{"formula": "ZrHgS2", "sg": "C2/c, monoclinic", "case": "(1 0 0)-oriented surface, film thickness 6.2 Å", "xc": "DFT (PBEsol)", "ionization energy [eV]": 5.62}
{"formula": "ordered LaAs0.5Sb0.5", "sg": "P63/mmc, hexagonal", "case": "(11-20)-oriented surface, film thickness 6.6 Å", "xc": "r2SCAN meta-GGA", "ionization energy [eV]": 3.60}
{"formula": "HfSn2S3Se3", "sg": "R3, rhombohedral", "case": "isolated sheet, 3L", "xc": "DFT-LDA", "remark": "doubtful", "ionization energy [eV]": 6.02}
{"formula": "KNa2P", "sg": "Pmmn, orthorhombic", "case": "(0 1 0)-oriented surface, film thickness 6.4 Å", "xc": "r2SCAN+D3(BJ)", "ionization energy [eV]": 2.67}